Computed values

When cubic HfMoZn₄ (100) [F-43m, #216] is calculated with r2SCAN meta-GGA, the workfunction is 4.3 eV.